DFT results

transition-state theory on RPBE with PBEsol's prefactor gives an isolated Mo adatom on Cu(100) whose top layer contains Co at a fraction of 1/4 (remark: not checked against measurements; functionals disagree on its spin; the added element's arrangement is assumed) an adatom hop rate per path along the easy diffusion direction at 25 °C of 6.4e-06 s⁻¹, an adatom hop rate per path along the easy diffusion direction at 100 °C of 0.027 s⁻¹, an adatom hop rate per path along the easy diffusion direction at 250 °C of 350 s⁻¹ and an adatom hop rate per path along the easy diffusion direction at 400 °C of 68000 s⁻¹. LAK ΔSCF on r²SCAN geometries predicts that an O atom (of a hydroxyl; neighbours Ga at 1.88 Å (which has 4 O), In at 2.15 Å (5 O); H at 0.966 Å; 0.97 Å from the defect) at interstitial H (charge +1; as a hydroxyl; nearest metals Ga at 2.4 Å, In at 2.6 Å, Zn at 3.2 Å, Zn at 3.4 Å and Ga at 3.8 Å) in low-density amorphous InGaZnO₄ (5.24 g/cm³) (remark: a learned potential made the glass; the structure isn't a minimum in HSE06; without the cell's charged background, about 0.2 eV higher per unit of positive charge) has an EB(O 1s) − ⟨EB(O 1s, defect-free film)⟩ of 2.15 eV.